DFT results

r2SCAN predicts that CrHf2Rh (P4/mmm) has a magnetic moment of 0.26 μ_B/atom. HSE03 gives fct CoPt ((001) in-plane biaxial strain of -2.25%, no out-of-plane cell relaxation) a calculated band gap of 0.00 eV. In experiments on unstrained CoPt (phase not stated), the band gap is 0 eV (metallic, no gap). SevenNet-l3i5 (machine-learned potential) gives Na2AlBSe4 (I-4) (remark: without LO-TO splitting) a highest-frequency Γ mode without LO–TO splitting of 598 cm-1. PET-MAD-S 1.6 (machine-learned potential) gives Mg3S4SeSr3Te (C2) a GH of 30.46 GPa, a Young's modulus (Voigt–Reuss–Hill average) of 76.72 GPa, a νH of 0.259, a polycrystalline longitudinal sound velocity of 4.965 km/s, a S-wave velocity of the polycrystalline material of 2.831 km/s and a Debye temperature (elastic) of 322.9 K.